{"compound": "C3Si2Ti", "space_group": "No. 156", "system": "(0001)-plane biaxial strain: -4.5%", "method": "PBE0", "theoretical bandgap energy [eV]": 2.21}
{"compound": "Ga3N7Sc3Y", "space_group": "No. 160", "method": "SCAN", "reciprocal of the direction-averaged inverse hole effective mass [m_0]": 0.633}
{"compound": "O1-NiO2", "space_group": "No. 164", "system": "+1.5% (0001) biaxial strain, out-of-plane dimension fixed", "method": "r²SCAN+rVV10", "lowest ω_opt(Γ) (< 0 if imaginary) [cm⁻¹]": 522.8}
{"compound": "Ag2BaTe4Zr", "space_group": "No. 35", "method": "PBE", "conduction-band effective mass [m_0]": 0.51}
{"compound": "ordered WSe0.5Te1.5", "space_group": "No. 156", "system": "2 GPa", "method": "PBE+D3(BJ)-ATM", "V/N [Å³/atom]": 22.5}
{"compound": "ordered Mg0.25Zn0.75O", "space_group": "No. 25", "system": "-3% (001) biaxial strain, out-of-plane dimension fixed", "method": "rigid-ion Morse (force field)", "E_strain [meV per atom]": 21.34, "mean biaxial stress (tension positive) [GPa]": -10.42}
{"compound": "MgZnSe2", "space_group": "P3m1", "system": "+2.25% uniaxial strain along [11-20]", "method": "r2SCAN", "remark": "without LO-TO splitting", "ω_max(Γ) [cm⁻¹]": 294}
{"compound": "SiGe7", "space_group": "P3m1", "system": "-3% uniaxial strain along [0001]", "method": "PET-OMAD-S (machine-learned potential)", "V/N [Å³/atom]": 22.0}
{"compound": "CdIn2Se2Te2", "space_group": "No. 5", "method": "MACE-MPA-0 (machine-learned potential)", "V/N [Å³/atom]": 34.0}
{"compound": "WMo2N3", "space_group": "C2/m", "system": "-2.4% uniaxial strain along [001]", "method": "PBEsol", "V/N [Å³/atom]": 9.7}
{"compound": "Al2Au", "space_group": "No. 140", "system": "(110)-plane biaxial strain: +1.5%", "observed": "unstrained Al2Au (Fm-3m): band gap 0 eV (a metal, no gap)", "method": "PBE", "theoretical bandgap energy [eV]": 0.00}
{"compound": "WTaS4", "space_group": "P-3m1", "method": "PBE+D3(BJ)", "E_form [eV atom⁻¹]": -1.04}